Relaxed structures from a DFT study of these cases:
- interstitial P in TiSi (Pnma)
- a neutral Si vacancy in TiSi (Pnma)
- P trapped at a vacancy of Si in TiSi (Pnma)
- a neutral Ti vacancy in TiSi (Pnma)
- P trapped at a vacancy of Ti in TiSi (Pnma)
- P migration by the interstitial mechanism in TiSi (Pnma)

They can include metastable forms, forms that only their symmetry keeps from distorting, and reference structures, such as a clean host or a free molecule. Many lattices were held, and may come from another functional. Learned potentials proposed many of the starting structures, and made any amorphous part.

A supercell (1 P, 48 Si and 48 Ti atoms), relaxed in r2SCAN:
97
Lattice="6.511 0 9.9845 6.511 0 -9.9845 6.511 10.8964 0" pbc="T T T"
Si 12.739 9.978 -8.2
Ti 10.927 8.143 -8.117
Si 6.789 0.908 -6.762
Ti 8.596 2.734 -6.82
Ti 8.619 6.357 -6.842
Si 13.301 8.158 -6.765
Si 10.049 4.538 -5.712
Si 10.053 8.171 -5.713
Ti 5.364 2.729 -5.631
Ti 11.87 6.352 -5.629
Ti 11.875 9.984 -5.631
Ti 7.653 4.551 -4.362
Ti 14.164 8.162 -4.362
Ti 7.641 0.908 -4.346
Si 9.481 6.354 -4.271
Si 9.489 9.987 -4.271
Si 9.464 2.743 -4.228
Si 15.975 9.97 -4.228
Si 6.222 2.741 -3.222
Si 6.225 6.361 -3.228
Si 12.736 6.351 -3.228
Si 12.733 9.972 -3.222
Ti 4.407 0.908 -3.132
Ti 10.922 0.908 -3.128
Ti 10.92 4.55 -3.135
Ti 10.91 8.163 -3.126
Ti 8.625 6.338 -1.868
Ti 15.136 6.374 -1.868
Ti 8.621 9.981 -1.864
Si 6.793 0.908 -1.804
Ti 8.639 2.707 -1.826
Si 13.314 4.55 -1.781
Si 6.838 4.57 -1.795
Si 13.349 8.143 -1.794
Si 6.803 8.163 -1.781
Ti 15.15 10.006 -1.826
Si 3.492 0.908 -0.731
Si 10.143 0.908 -0.723
Ti 5.308 2.946 -0.682
Si 3.468 4.597 -0.721
Si 10.073 4.552 -0.73
Si 9.978 8.116 -0.721
Si 16.584 8.161 -0.73
Ti 11.819 9.767 -0.682
Ti 11.915 2.744 -0.637
Ti 5.367 6.345 -0.637
Ti 11.878 6.367 -0.638
Ti 18.427 9.969 -0.637
P 5.673 0.907 0.349
Ti 1.126 0.908 0.634
Ti 7.924 0.908 0.636
Ti 7.671 4.526 0.642
Ti 14.138 4.573 0.643
Ti 7.626 8.14 0.642
Ti 14.183 8.186 0.642
Si 2.898 2.769 0.721
Si 9.569 2.766 0.722
Si 9.467 6.34 0.738
Si 15.978 6.372 0.738
Si 9.408 9.944 0.721
Si 16.08 9.946 0.722
Si 6.231 2.731 1.819
Si 12.739 2.735 1.785
Si 6.223 6.331 1.781
Si 12.734 6.382 1.781
Si 12.742 9.982 1.819
Ti 10.929 0.909 1.87
Ti 4.383 4.533 1.86
Ti 10.926 4.57 1.868
Ti 10.894 8.181 1.859
Ti 4.138 0.908 2.018
Ti 8.628 2.718 3.118
Ti 8.619 6.355 3.143
Ti 15.139 9.995 3.118
Si 6.802 4.546 3.244
Si 13.301 4.555 3.219
Si 13.313 8.166 3.244
Ti 8.596 9.978 3.164
Si 6.81 0.909 3.264
Si 10.058 0.908 4.275
Ti 5.349 2.709 4.349
Si 10.053 4.542 4.271
Si 10.049 8.175 4.272
Ti 11.86 10.004 4.35
Si 3.488 0.908 4.381
Ti 11.87 6.361 4.355
Ti 7.668 0.908 5.649
Ti 7.663 4.538 5.641
Ti 14.174 8.175 5.641
Si 9.49 2.726 5.713
Si 9.481 6.358 5.714
Si 6.226 2.727 6.763
Ti 10.92 8.163 6.85
Si 12.737 9.987 6.763
Ti 10.91 4.55 6.859
Ti 8.621 2.732 8.12
Si 6.809 0.908 8.206

A supercell (1 P, 48 Si and 48 Ti atoms), relaxed in r2SCAN:
97
Lattice="6.511 0 9.9845 6.511 0 -9.9845 6.511 10.8964 0" pbc="T T T"
Si 12.718 9.975 -8.207
Ti 10.916 8.16 -8.133
Ti 8.585 2.724 -6.854
Ti 8.62 6.365 -6.862
Si 6.788 0.899 -6.771
Si 13.328 8.193 -6.749
Si 10.034 4.579 -5.67
Si 10.064 8.163 -5.711
Ti 5.38 2.724 -5.624
Ti 11.895 6.368 -5.633
Ti 11.881 9.984 -5.625
Ti 7.645 0.912 -4.347
Si 9.477 2.724 -4.268
Ti 7.644 4.536 -4.347
Ti 14.171 8.174 -4.346
Si 9.488 9.98 -4.276
Si 9.469 6.366 -4.248
Si 15.98 9.979 -4.248
Si 6.21 2.724 -3.199
Si 6.22 6.353 -3.214
Si 12.735 6.356 -3.228
Si 12.731 9.991 -3.214
Ti 4.394 0.904 -3.131
Ti 10.914 0.908 -3.137
Ti 10.913 4.541 -3.137
Ti 10.918 8.17 -3.145
Ti 8.616 2.725 -1.851
Ti 8.612 6.342 -1.853
Ti 15.126 6.371 -1.882
Ti 8.614 9.974 -1.882
Ti 15.123 10.003 -1.853
Si 6.767 0.914 -1.754
Si 6.767 4.535 -1.755
Si 13.312 4.541 -1.786
Si 6.793 8.173 -1.784
Si 13.304 8.172 -1.784
Si 10.054 8.15 -0.753
Si 16.565 8.195 -0.753
Si 3.528 0.863 -0.726
Si 10.062 0.911 -0.724
Si 10.062 4.537 -0.724
Si 3.528 4.585 -0.726
Ti 11.88 2.724 -0.647
Ti 5.36 6.383 -0.624
Ti 11.881 6.352 -0.644
Ti 11.871 9.962 -0.624
Ti 18.392 9.993 -0.644
Ti 5.32 2.724 -0.545
Ti 1.094 0.87 0.625
Ti 7.684 0.857 0.628
Si 2.773 2.724 0.588
Ti 7.684 4.591 0.628
Ti 14.115 4.578 0.625
Ti 7.647 8.173 0.616
Ti 14.158 8.172 0.616
Si 9.479 2.724 0.728
Si 9.5 6.366 0.716
Si 15.913 6.426 0.67
Si 9.402 9.918 0.67
Si 16.011 9.979 0.716
Si 6.482 2.724 1.742
Si 12.699 2.724 1.776
Si 6.318 6.426 1.774
Si 12.718 6.37 1.777
Si 12.829 9.919 1.774
Ti 4.404 0.541 1.86
Ti 10.905 0.9 1.858
Ti 10.905 4.548 1.858
Ti 4.405 4.908 1.86
Ti 10.916 8.185 1.851
P 4.316 2.725 2.183
Ti 8.658 6.385 3.131
Ti 8.619 9.98 3.123
Ti 15.169 9.96 3.131
Si 6.859 0.853 3.223
Ti 8.645 2.724 3.153
Si 13.3 4.55 3.213
Si 6.859 4.595 3.223
Si 13.328 8.152 3.235
Si 3.523 0.869 4.314
Si 10.07 0.901 4.274
Si 10.07 4.547 4.274
Si 10.064 8.182 4.273
Ti 5.416 2.724 4.36
Ti 11.882 6.361 4.36
Ti 11.895 9.977 4.351
Ti 7.673 0.903 5.634
Ti 7.673 4.546 5.634
Ti 14.171 8.171 5.638
Si 9.491 2.724 5.709
Si 9.488 6.365 5.708
Si 6.229 2.724 6.762
Ti 10.918 8.174 6.839
Si 12.735 9.989 6.756
Ti 10.905 4.544 6.854
Ti 8.631 2.724 8.097
Si 6.801 0.908 8.198

A supercell (1 P, 47 Si and 48 Ti atoms), relaxed in r2SCAN:
96
Lattice="6.511 0 9.9845 6.511 0 -9.9845 6.511 10.8964 0" pbc="T T T"
Si 12.736 9.986 -8.216
Ti 10.912 8.173 -8.127
Si 6.779 0.908 -6.774
Ti 8.637 2.694 -6.836
Ti 8.621 6.356 -6.849
Si 13.315 8.177 -6.768
Si 10.053 4.539 -5.717
Si 10.054 8.171 -5.714
Ti 5.366 2.728 -5.631
Ti 11.879 6.356 -5.631
Ti 11.877 9.986 -5.631
Ti 7.682 0.909 -4.373
Ti 7.654 4.544 -4.355
Ti 14.166 8.169 -4.355
Si 9.469 2.745 -4.256
Si 9.479 6.358 -4.268
Si 9.478 9.989 -4.271
Si 15.979 9.969 -4.256
Ti 10.903 0.908 -3.169
Si 6.228 2.722 -3.222
Si 6.224 6.357 -3.219
Si 12.735 6.356 -3.219
Si 12.74 9.992 -3.223
Ti 4.399 0.908 -3.135
Ti 10.911 4.541 -3.136
Ti 10.911 8.175 -3.135
Ti 8.623 2.723 -1.859
Ti 8.622 6.359 -1.857
Ti 15.132 6.354 -1.857
Ti 8.621 9.992 -1.858
Ti 15.134 9.991 -1.859
Si 6.801 0.908 -1.779
Si 6.799 4.54 -1.774
Si 13.309 4.539 -1.775
Si 6.798 8.175 -1.775
Si 13.309 8.173 -1.774
Si 3.545 0.908 -0.719
Si 10.059 0.909 -0.733
Si 3.543 4.538 -0.722
Si 10.053 4.542 -0.724
Si 10.055 8.175 -0.722
Si 16.564 8.172 -0.724
Ti 5.368 2.723 -0.641
Ti 11.878 2.726 -0.643
Ti 5.368 6.356 -0.638
Ti 11.879 6.356 -0.638
Ti 11.879 9.991 -0.641
Ti 18.389 9.988 -0.642
Ti 1.143 0.908 0.637
Ti 7.656 0.908 0.633
Ti 7.655 4.538 0.64
Ti 14.167 4.541 0.637
Ti 7.656 8.172 0.637
Ti 14.166 8.175 0.64
Si 2.968 2.723 0.728
Si 9.481 2.724 0.72
Si 9.479 6.357 0.723
Si 15.99 6.357 0.723
Si 9.479 9.991 0.728
Si 15.991 9.99 0.72
Si 6.219 2.72 1.771
Si 12.736 2.727 1.768
Si 6.225 6.356 1.774
Si 12.736 6.357 1.774
Si 12.73 9.993 1.771
Ti 4.388 0.908 1.887
Ti 10.912 0.908 1.853
Ti 4.399 4.54 1.857
Ti 10.912 4.54 1.857
Ti 10.91 8.173 1.857
Ti 8.625 2.729 3.133
Ti 8.621 6.357 3.135
Ti 8.637 10.019 3.148
Ti 15.136 9.984 3.133
Si 6.817 0.908 3.211
Si 6.792 4.535 3.22
Si 13.315 4.537 3.217
Si 13.303 8.178 3.22
P 3.55 0.908 4.269
Si 10.055 0.908 4.268
Ti 5.342 2.694 4.347
Si 10.054 4.542 4.271
Si 10.054 8.174 4.268
Ti 11.854 10.019 4.347
Ti 11.879 6.357 4.354
Ti 7.655 0.908 5.627
Ti 7.655 4.539 5.63
Ti 14.166 8.174 5.63
Si 9.478 2.724 5.714
Si 9.479 6.355 5.716
Si 6.222 2.724 6.759
Ti 10.911 4.538 6.85
Ti 10.911 8.173 6.848
Si 12.733 9.99 6.759
Ti 8.621 2.721 8.127
Si 6.794 0.909 8.206

A supercell (1 P, 48 Si and 47 Ti atoms), relaxed in r2SCAN:
96
Lattice="6.511 0 9.9845 6.511 0 -9.9845 6.511 10.8964 0" pbc="T T T"
Si 12.842 9.964 -8.211
Ti 10.944 8.193 -8.13
Ti 8.629 6.365 -6.854
Si 6.843 0.908 -6.753
Ti 8.625 2.768 -6.827
Si 13.306 8.136 -6.747
Si 10.058 4.548 -5.716
Si 10.069 8.173 -5.721
Ti 5.379 2.72 -5.648
Ti 11.881 6.337 -5.625
Ti 11.89 9.993 -5.648
Ti 7.66 0.908 -4.342
Si 9.488 2.724 -4.278
Ti 7.666 4.545 -4.349
Si 9.488 6.361 -4.271
Ti 14.177 8.168 -4.349
Si 9.491 9.994 -4.289
Si 15.998 9.988 -4.278
Ti 10.92 0.908 -3.154
Si 6.227 2.727 -3.227
Si 6.231 6.358 -3.215
Si 12.742 6.355 -3.215
Si 12.738 9.986 -3.227
Ti 4.407 0.908 -3.137
Ti 10.916 4.548 -3.138
Ti 10.909 8.177 -3.129
Ti 8.622 2.738 -1.872
Ti 15.142 6.35 -1.855
Ti 8.631 6.362 -1.855
Ti 8.636 9.968 -1.895
Ti 15.133 9.975 -1.872
Si 6.804 0.908 -1.781
Si 6.799 4.54 -1.773
Si 13.316 4.535 -1.764
Si 6.805 8.177 -1.764
Si 13.31 8.173 -1.772
Si 10.006 0.908 -0.756
Si 3.503 0.908 -0.731
Ti 11.875 2.695 -0.661
Si 3.546 4.527 -0.693
Si 10.062 4.538 -0.723
Si 10.057 8.185 -0.693
Si 16.573 8.174 -0.723
Ti 18.386 10.017 -0.66
Ti 5.373 2.714 -0.649
Ti 5.375 6.355 -0.644
Ti 11.886 6.357 -0.644
Ti 11.884 9.999 -0.648
P 13.297 0.905 0.363
Ti 7.646 0.908 0.625
Ti 7.668 4.538 0.635
Ti 14.179 8.174 0.635
Si 2.862 2.682 0.708
Si 9.494 2.717 0.716
Ti 14.186 4.606 0.653
Si 9.511 6.339 0.727
Si 16.023 6.373 0.727
Ti 7.675 8.107 0.653
Si 9.373 10.031 0.708
Si 16.005 9.996 0.716
Ti 4.404 0.908 1.839
Ti 10.94 0.908 1.828
Si 6.221 2.725 1.753
Si 12.842 2.748 1.774
Ti 4.402 4.532 1.848
Si 6.218 6.339 1.776
Si 12.73 6.374 1.776
Ti 10.912 8.18 1.849
Si 12.731 9.987 1.753
Ti 10.944 4.52 1.855
Ti 8.629 2.724 3.123
Ti 8.629 6.347 3.131
Ti 15.14 9.989 3.123
Si 6.796 0.908 3.184
Si 6.803 4.529 3.212
Si 13.307 4.576 3.237
Si 13.314 8.183 3.212
Ti 8.625 9.944 3.158
Si 3.529 0.908 4.243
Si 10.071 0.908 4.245
Ti 5.361 2.718 4.327
Si 10.069 4.54 4.263
Si 10.058 8.165 4.269
Ti 11.871 9.994 4.327
Ti 11.881 6.375 4.359
Ti 7.651 0.908 5.572
Ti 7.667 4.542 5.625
Ti 14.178 8.17 5.625
Si 9.491 2.719 5.695
Si 9.488 6.351 5.714
Si 6.223 2.746 6.727
Si 12.734 9.967 6.727
Ti 10.916 8.164 6.847
Ti 10.909 4.535 6.856
Si 6.815 0.908 8.067
Ti 8.636 2.745 8.089

A supercell (1 P, 48 Si and 47 Ti atoms), relaxed in r2SCAN:
96
Lattice="6.511 0 9.9845 6.511 0 -9.9845 6.511 10.8964 0" pbc="T T T"
Si 7.114 0.91 -9.65
Si 12.804 9.969 -8.224
Ti 10.929 8.182 -8.125
Ti 8.623 6.362 -6.851
Si 6.812 0.908 -6.766
Ti 8.618 2.759 -6.836
Si 13.3 8.143 -6.755
Si 10.053 4.548 -5.718
Si 10.063 8.178 -5.71
Ti 5.374 2.718 -5.642
Ti 11.878 6.341 -5.622
Ti 11.884 9.996 -5.642
Ti 7.658 0.908 -4.364
Ti 7.66 4.544 -4.351
Ti 14.171 8.169 -4.351
Si 9.482 2.728 -4.285
Si 9.483 6.363 -4.267
Si 9.477 9.996 -4.256
Si 15.993 9.985 -4.285
Ti 10.902 0.908 -3.168
Si 6.229 2.722 -3.225
Si 6.229 6.356 -3.212
Si 12.74 6.357 -3.212
Si 12.74 9.991 -3.225
Ti 4.405 0.908 -3.106
Ti 10.909 4.554 -3.135
Ti 10.91 8.18 -3.123
Ti 8.635 2.739 -1.87
Ti 15.142 6.344 -1.851
Ti 8.631 6.368 -1.851
Ti 15.146 9.974 -1.87
Si 6.839 0.908 -1.787
Si 6.803 4.537 -1.773
Si 13.32 4.532 -1.764
Si 6.809 8.181 -1.763
Si 13.314 8.176 -1.773
Ti 8.613 10.054 -1.821
P 3.605 0.908 -0.747
Si 10.035 0.908 -0.74
Ti 11.878 2.71 -0.653
Si 3.533 4.506 -0.693
Si 10.066 4.544 -0.719
Si 10.044 8.207 -0.693
Si 16.578 8.169 -0.719
Ti 18.389 10.004 -0.653
Ti 5.37 2.7 -0.65
Ti 5.371 6.346 -0.642
Ti 11.882 6.367 -0.642
Ti 11.881 10.013 -0.65
Ti 7.662 0.908 0.63
Ti 7.669 4.543 0.637
Ti 14.181 8.169 0.637
Si 2.841 2.654 0.722
Si 9.493 2.723 0.72
Ti 14.177 4.605 0.656
Si 9.505 6.351 0.727
Si 16.017 6.362 0.727
Ti 7.666 8.109 0.656
Si 16.004 9.99 0.72
Si 9.353 10.058 0.722
Ti 4.426 0.908 1.809
Ti 10.929 0.908 1.842
Si 6.23 2.726 1.752
Si 12.803 2.745 1.76
Ti 4.394 4.518 1.846
Si 6.209 6.335 1.779
Si 12.72 6.378 1.779
Ti 10.905 8.195 1.846
Si 12.741 9.987 1.752
Ti 10.928 4.531 1.859
Ti 8.629 2.719 3.132
Ti 8.623 6.35 3.134
Ti 8.618 9.954 3.149
Ti 15.14 9.994 3.132
Si 6.796 0.908 3.19
Si 6.802 4.529 3.215
Si 13.3 4.57 3.23
Si 13.313 8.183 3.216
Si 3.539 0.908 4.229
Si 10.064 0.908 4.265
Ti 5.358 2.721 4.323
Si 10.063 4.535 4.275
Si 10.053 8.164 4.267
Ti 11.869 9.992 4.323
Ti 11.878 6.372 4.363
Ti 7.639 0.908 5.596
Ti 7.662 4.545 5.63
Ti 14.173 8.168 5.63
Si 9.477 2.717 5.729
Si 9.483 6.351 5.718
Si 6.208 2.759 6.721
Si 12.719 9.954 6.721
Ti 10.909 8.159 6.849
Ti 10.91 4.533 6.862
Si 6.722 0.908 8.045
Ti 8.613 2.659 8.164
